First-principles data

Compound & Symmetry & Theory & Result \\
\hline
magnesium manganese chromium oxide (MgMn$_{3}$Cr$_{8}$O$_{16}$) & P$\bar{4}$m2 & Boltzmann equation in r2SCAN+U & share of the lattice thermal conductivity that is tunnelling between modes at 300 K by the Boltzmann equation in r2SCAN+U 1.00 %; mean width of the phonons, as a share of their frequency, at 300 K by the Boltzmann equation in r2SCAN+U 0.50 % \\
O1-nickel dioxide & P$\bar{3}$m1 & Boltzmann equation in r2SCAN+U+rVV10 & share of the lattice thermal conductivity that is tunnelling between modes at 300 K by the Boltzmann equation in r2SCAN+U 0.06 %; lattice thermal conductivity in its worst direction at 300 K by the Boltzmann equation in r2SCAN+U 5.38 W/(m K); ratio of the best direction's lattice thermal conductivity to the worst's at 300 K by the Boltzmann equation in r2SCAN+U 77.41; mean width of the phonons, as a share of their frequency, at 300 K by the Boltzmann equation in r2SCAN+U 0.17 %; mean lattice thermal conductivity in r2SCAN+U with dispersion forces at 300 K 279.42 W/(m K) \\
CrI3 & P63/mcm & Boltzmann equation in r2SCAN+U+rVV10 & share of the lattice thermal conductivity that is tunnelling between modes at 300 K by the Boltzmann equation in r2SCAN+U 0.89 %; mean width of the phonons, as a share of their frequency, at 300 K by the Boltzmann equation in r2SCAN+U 1.32 % \\
hafnium tungsten oxide (HfWO$_{4}$) & I4$_{1}$/amd & Boltzmann equation in r2SCAN+U & share of the lattice thermal conductivity that is tunnelling between modes at 300 K by the Boltzmann equation in r2SCAN+U 7.12 %; mean width of the phonons, as a share of their frequency, in r2SCAN+U at 300 K 2.2 % \\
manganese indium fluoride (MnIn$_{2}$F$_{6}$) & P$\bar{1}$ & Boltzmann equation in r2SCAN+U & share of the lattice thermal conductivity that is tunnelling between modes at 300 K by the Boltzmann equation in r2SCAN+U 25.01 %; mean width of the phonons, as a share of their frequency, in r2SCAN+U at 300 K 7.6 % \\
magnesium nickel oxide (MgNi$_{2}$O$_{4}$) & I4$_{1}$/amd & Boltzmann equation in r2SCAN+U & share of the lattice thermal conductivity that is tunnelling between modes at 300 K by the Boltzmann equation in r2SCAN+U 2.30 %; mean width of the phonons, as a share of their frequency, in r2SCAN+U at 300 K 0.9 % \\
copper molybdenum oxide (Cu$_{2}$MoO$_{5}$) & C2/m & Boltzmann equation in r2SCAN+U & share of the lattice thermal conductivity that is tunnelling between modes at 300 K by the Boltzmann equation in r2SCAN+U 23.00 %; mean width of the phonons, as a share of their frequency, in r2SCAN+U at 300 K 5.1 % \\
MnCrTi(PO$_{4}$)$_{3}$ & R3c & Boltzmann equation in r2SCAN+U & share of the lattice thermal conductivity that is tunnelling between modes at 300 K by the Boltzmann equation in r2SCAN+U 24.36 %; mean width of the phonons, as a share of their frequency, in r2SCAN+U at 300 K 2.7 % \\
LiMgAsO$_{4}$ & Pnma & Boltzmann equation in r2SCAN+U & share of the lattice thermal conductivity that is tunnelling between modes at 300 K by the Boltzmann equation in r2SCAN+U 16.22 %; ratio of the best direction's lattice thermal conductivity to the worst's at 300 K by the Boltzmann equation in r2SCAN+U 1.62; lattice thermal conductivity in its worst direction at 300 K by the Boltzmann equation in r2SCAN+U 2.48 W/(m K); mean width of the phonons, as a share of their frequency, at 300 K by the Boltzmann equation in r2SCAN+U 5.62 %; mean lattice thermal conductivity in r2SCAN+U at 300 K 3.41 W/(m K) \\
copper cadmium oxide (Cu$_{2}$CdO$_{4}$) & I4$_{1}$/a & Boltzmann equation in r2SCAN+U & share of the lattice thermal conductivity that is tunnelling between modes at 300 K by the Boltzmann equation in r2SCAN+U 3.93 %; ratio of the best direction's lattice thermal conductivity to the worst's at 300 K by the Boltzmann equation in r2SCAN+U 1.26; lattice thermal conductivity in its worst direction at 300 K by the Boltzmann equation in r2SCAN+U 8.50 W/(m K); mean width of the phonons, as a share of their frequency, at 300 K by the Boltzmann equation in r2SCAN+U 1.48 %; mean lattice thermal conductivity in r2SCAN+U at 300 K 9.20 W/(m K) \\
Cu11V6O26 & P-1 & Boltzmann equation in r2SCAN+U & share of the lattice thermal conductivity that is tunnelling between modes at 300 K by the Boltzmann equation in r2SCAN+U 32.90 %; mean width of the phonons, as a share of their frequency, at 300 K by the Boltzmann equation in r2SCAN+U 3.86 % \\
calcium tantalum molybdenum oxide (Ca$_{2}$TaMoO$_{6}$) & P2$_{1}$/m & Boltzmann equation in r2SCAN+U & share of the lattice thermal conductivity that is tunnelling between modes at 300 K by the Boltzmann equation in r2SCAN+U 9.40 %; mean width of the phonons, as a share of their frequency, at 300 K by the Boltzmann equation in r2SCAN+U 1.84 % \\
NbV3O8 & Cm & Boltzmann equation in r2SCAN+U & share of the lattice thermal conductivity that is tunnelling between modes at 300 K by the Boltzmann equation in r2SCAN+U 6.27 %; mean width of the phonons, as a share of their frequency, in r2SCAN+U at 300 K 2.1 % \\
CuHgMn2O6 & C2/m & Boltzmann equation in r2SCAN+U & share of the lattice thermal conductivity that is tunnelling between modes at 300 K by the Boltzmann equation in r2SCAN+U 0.74 %; mean width of the phonons, as a share of their frequency, in r2SCAN+U at 300 K 1.0 % \\
spinel magnesium indium oxide & - & Boltzmann equation in r2SCAN+U & share of the lattice thermal conductivity that is tunnelling between modes at 300 K by the Boltzmann equation in r2SCAN+U 2.16 %; ratio of the best direction's lattice thermal conductivity to the worst's at 300 K by the Boltzmann equation in r2SCAN+U 1.00; lattice thermal conductivity in its worst direction at 300 K by the Boltzmann equation in r2SCAN+U 24.78 W/(m K); mean width of the phonons, as a share of their frequency, at 300 K by the Boltzmann equation in r2SCAN+U 1.24 %; mean lattice thermal conductivity in r2SCAN+U at 300 K 24.78 W/(m K) \\
alpha-MnB$_{2}$O$_{4}$ & - & Boltzmann equation in r2SCAN+U & share of the lattice thermal conductivity that is tunnelling between modes at 300 K by the Boltzmann equation in r2SCAN+U 26.00 %; mean width of the phonons, as a share of their frequency, at 300 K by the Boltzmann equation in r2SCAN+U 1.70 % \\